First-principles data

r²SCAN gives C on Si's site next to a vacancy of O in α-quartz SiO2 [P3221] (charge +2) a Bader charge of one Si atom 3.7 Å from the defect center of 3.24 e, a Bader charge of one Si atom 3.9 Å from the defect center of 3.23 e, a Bader charge of one Si atom 4.1 Å from the defect center of 3.23 e, a Bader charge of one O atom 4.2 Å from the defect center of -1.65 e, a Bader charge of one O atom 4.7 Å from the defect center of -1.61 e and a Bader charge of one Si atom 5.0 Å from the defect center of 3.23 e. r²SCAN on r²SCAN+rVV10 geometries gives a Si atom (in SiH3; bonded to 3 H, and to Si of the surface) of reacted SiH3(NMe2) (split into SiH3 (on Si) and C2H6N (on Si)) on bare Si(100) p(2×2) surface with tilted dimers (coverage 0.85 per nm²) (remark: other products may be lower) a ground-state Bader charge of Si of 2.02 e, an atoms-in-molecules (AIM) charge on Si with the core vacancy present and its charge counted of 0.85 e and a Bader electron gain ΔN of the adsorbate in response to core ionization (overestimates the transferred charge) of 0.92. r²SCAN on r²SCAN+rVV10 geometries gives a surface Si atom (bonded to H, 3 Co and 2 Si; level with the adsorbate-free surface's top heavy atom) beside reacted SiH4 (split into SiH3 (on Co) and H (on Co and Si)) on bare CoSi2(111), ending in a Si-Co-Si trilayer (coverage 0.91 per nm²) (remark: other products may be lower) a ground-state Bader charge of Si of 0.88 e and an atoms-in-molecules (AIM) charge on Si with the core vacancy present and its charge counted of -0.19 e. r²SCAN gives interstitial Ag in β-Si3N4 [P63/m] (charge -1, atom: Si with 4 N at 1.78 to 1.83 Å, 2.5 Å from the defect) a ground-state Bader charge of Si of 2.89 e and a Δq_Bader(Si) relative to the pristine bulk of -0.19 e. r²SCAN gives a Nb-on-Si substitution in 4H-SiC (4H polytype, charge +1, on the Si site with 4 C at 1.88 to 1.89 Å, atom: Si with 4 C at 1.87 to 1.90 Å, 3.1 Å from the defect) a ground-state Bader charge of Si of 2.73 e and a Δq_Bader(Si) relative to the pristine bulk of 0.00 e.